DFT results

Task: estimate the DFT-LDA result for a (112̄0)-oriented surface of alpha-NiS (space group P6₃/mmc, hexagonal) (6.8 Å slab).
Answer: density of states within about 0.4 eV of the Fermi level 1.027 states/eV per atom

Q: What does DFT (PBE) give for Sb substituting for Mo (site 2 of 2) in MoN (space group P63/mmc) (1 in 16)?
A: The density of states within about 0.4 eV of the Fermi level is 0.428 states/eV per atom.

Task: estimate the DFT (PBE) result for W₃GeSi₅ (space group Imm2, orthorhombic).
Answer: density of states within about 0.4 eV of the Fermi level 0.162 states/eV per atom

Q: What does DFT (PBEsol) give for an As dopant on a Si site in Be₄NiSi (space group F4̄3m, cubic) (1 out of 8) (remark: doubtful)?
A: The density of states within about 0.4 eV of the Fermi level is 0.245 states/eV per atom.

Q: What does r2SCAN meta-GGA give for neutral Sn on the Li site in LiPd₂Sn (space group Fm3̄m, cubic) (calculated in a cell of 32 atoms)?
A: The density of states within about 0.4 eV of the Fermi level is 0.367 states/eV per atom.

Q: What does DFT-LDA give for bcc Ta?
A: The density of states within about 0.4 eV of the Fermi level is 1.332 states/eV per atom.

Task: estimate the vdW-DF-C09 result for a neutral Zr vacancy in HfZr2CN2 (space group P-3m1) (24-atom cell).
Answer: density of states within about 0.4 eV of the Fermi level 0.162 states/eV per atom

Q: What does GFN1-xTB (tight binding) give for an isolated sheet of NbMoS₄?
A: The density of states within about 0.4 eV of the Fermi level is 0.609 states/eV per atom.